With r²SCAN + transition-state theory, we obtain for an O vacancy in amorphous InGaZnO4 (cooled at 3 K/ps) (remark: a learned potential made the glass; not checked against measurements) a SD over samples of the activation energy for defect diffusion (charge +2, 100–400 °C) of 0.34 eV.